## Y2ScWHf3N8 (space group C2/m)
OFR2 results
remark: doubtful: it includes the strain energy of another functional's geometry
energy of mixing ΔE_mix (reference states: Sc3WHf3N8 and Y3WHf3N8, both in space group R-3m): 14.93 meV/atom